Cs$_3$As$_{11}$ (P1), treated as non-magnetic
functional: r2SCAN+rVV10
calculated density: 4.22 g cm⁻³
cohesive energy per atom: 2.92 eV/atom

NiNbSe$_3$ (C2/m)
functional: r2SCAN+rVV10
calculated density: 5.98 g cm⁻³
energy above the convex hull of competing phases: 60 meV per atom
cohesive energy per atom: 4.67 eV/atom
Fermi-level density of states: 0.56 per eV per atom

LaInO$_3$ (Cmcm)
functional: r2SCAN meta-GGA
calculated density: 7.26 g cm⁻³
energy above the convex hull of competing phases: 70 meV per atom
cohesive energy per atom: 5.70 eV/atom

VNBr2 (Pmmn)
functional: r2SCAN+rVV10
calculated density: 3.50 g cm⁻³
energy above the convex hull of competing phases: 30 meV per atom
cohesive energy per atom: 4.17 eV/atom

CaTiF$_5$ (C2/c)
functional: r2SCAN+U
calculated density: 2.90 g cm⁻³
energy above the convex hull of competing phases: 0 meV per atom

CoZnGe (Imm2)
functional: r2SCAN meta-GGA
calculated density: 7.76 g cm⁻³
cohesive energy per atom: 3.41 eV/atom
Fermi-level density of states: 0.40 per eV per atom

GdReB$_2$ (Pnma)
functional: r2SCAN meta-GGA
calculated density: 11.82 g cm⁻³
cohesive energy per atom: 6.49 eV/atom
Fermi-level density of states: 0.14 per eV per atom

TlS (R$\bar{3}$m)
functional: r2SCAN meta-GGA
calculated density: 7.76 g cm⁻³
energy above the convex hull of competing phases: 25 meV per atom
cohesive energy per atom: 2.83 eV/atom
Fermi-level density of states: 0.046 per eV per atom
observed: TlS (tetragonal, I4/mcm): density = 7.62 g/cm³

Ga$_2$SnTe$_3$ (R3m)
functional: r2SCAN+rVV10
calculated density: 5.45 g cm⁻³
energy above the convex hull of competing phases: 40 meV per atom
cohesive energy per atom: 3.17 eV/atom

SrTiO3 (Ima2)
functional: r2SCAN meta-GGA
calculated density: 5.10 g cm⁻³
energy above the convex hull of competing phases: -47 meV per atom
cohesive energy per atom: 6.45 eV/atom
observed: SrTiO3 (Pm-3m): density = 5.1 g/cm³

Bi$_2$CuO$_4$ (I422)
functional: r2SCAN+rVV10
calculated density: 8.55 g cm⁻³
energy above the convex hull of competing phases: 211 meV per atom
cohesive energy per atom: 3.95 eV/atom
Fermi-level density of states: 0.13 per eV per atom
observed: Bi2CuO4 (kusachiite, P4/ncc): density = 8.64 g/cm³ (X-ray density)

Cu$_3$VTe$_4$ (P$\bar{4}$3m)
functional: DFT (PBE)
calculated density: 5.92 g cm⁻³
energy above the convex hull of competing phases: -88 meV per atom
cohesive energy per atom: 3.44 eV/atom